According to LAK, trigonal CNb3S2 in No. 164 (external pressure of 12 GPa) has a density of states within about 0.4 eV of the Fermi level of 0.582 states/eV per atom.